[GW (G0W0 from PBEsol)] monoclinic C7H4BrNO (P2_1, No. 4), P = 2 GPa: calculated bandgap = 4.59 eV
[HSE06] tetragonal Sc-Ru-Zn compound ScRuZn5 (P4/mmm, No. 123), +1.2% (001) biaxial strain: calculated bandgap = 0.00 eV
[BEEF-vdW] tetragonal GeSiO4 (I4_1md, No. 109), -3% (001) biaxial strain: calculated bandgap = 3.12 eV
[B3LYP] monoclinic In2Al2BP5 (Cm, No. 8), +2.4% (010) biaxial strain: calculated bandgap = 2.02 eV
[HSE06] NaCaTlSi (F-43m): calculated bandgap = 0.31 eV
[PBEsol] tetragonal samarium iron germanide (SmFeGe) (P4/nmm, No. 129): calculated bandgap = 0.00 eV
[DSH] monoclinic Fr-Cu-Ag-Bi compound Fr3CuAg2Bi2 (C2/m, No. 12): calculated bandgap = 1.43 eV
[HSE06] orthorhombic Ti-Nb-Rh-In compound TiNbRh6In4 (Cmmm, No. 65): calculated bandgap = 0.00 eV